compound, symmetry, case, method, remark, ΔE_sub [eV]
monoclinic ordered CdSe₀.₂Te₀.₈, "Cm, No. 8", "substitutional antimony on the tellurium site (Sb(Te)) (site 3 of 4), 1 in every 12 substituted", MACE-MPA-0 (machine-learned potential), -, 1.10
NiAs-type NiBi, -, "substitutional lead on the bismuth site (Pb(Bi)), 1 in every 16 substituted", LAK, doubtful: it includes the strain energy of another functional's geometry, 0.00
Al3PSb2, Cm, "Hg substituting for Al (next to 2 P and 2 Sb), 1 in 15", PBEsol, doubtful, 1.09
monoclinic ordered Ge₀.₃Si₀.₇, "Cm, No. 8", "substitutional antimony on the germanium site (Sb(Ge)) (site 1 of 3), 1 in every 9 substituted", rev-vdW-DF2, -, 1.14